Calculations on a surface Si atom (bonded to 3 Si, and to O of the adsorbate; 3.1 Å below the adsorbate-free surface's top heavy atom; one of 4 alike) beside reacted RuO4 (split into Ru (on Si) and 4 × O (on Si)) on dimerized Si(100) (2×1) with a monolayer of Cl, one on each dimer atom (coverage 0.85 per nm²) with r2SCAN ΔSCF on r2SCAN+rVV10 geometries (remark: its lab check passed, but had no case like this; other products may be lower) yield a core-level Si 2p3/2 binding energy (from the vacuum level of the adsorbate-free surface, calibrated to one measured line) of 105.59 eV, a core-level Si 2p3/2 binding-energy shift (relative to the substrate's own line) of 0.66 eV, an initial-state part of the Si 2p3/2 shift (relative to the substrate's own line) of 0.48 eV and a final-state (screening) part of the Si 2p3/2 shift (relative to the substrate's own line) of 0.18 eV.